Simulation summary

DFT-PBEsol predicts that an Ag substitutional on Be in BeZn3Te4 (#156) (1/4 substitution) has a substitution energy of 0.85 eV.

DFT-r2SCAN predicts that a Ge substitutional on Si in YPt2Si (#62) (1/8 substitution) has a substitution energy of 0.55 eV.

DFT-PBEsol gives Pb substituting for Hf in Hf6Zr2N (Fm-3m) (1 in 24) (remark: doubtful) a substitution energy of 0.62 eV.

MACE-MPA-0 (machine-learned potential) predicts that a Li substitutional on Pd in Nb2Pd4InGa (#47) (1/16 substitution) has a substitution energy of 0.78 eV.